Calculated properties

rev-vdW-DF2//r2SCAN+rVV10 run on non-crystalline SiO₂ with 4.1 surface OH groups per square nanometer, tricarbonyl(trimethylenemethane)ruthenium adsorbed on a full inhibitor layer of (dimethylamino)trimethylsilane (bound by SiMe3(NMe2) + H* → SiC3H9* + C2H7N; 2.8 per nm²), less one molecule per cell,, slab cell with a surface area of 1.45 nm² (remark: not checked against measurements; one patch of a glass that a learned potential made; the slab has a lower form) finished: molecular adsorption energy (negative if bound) = -0.52 eV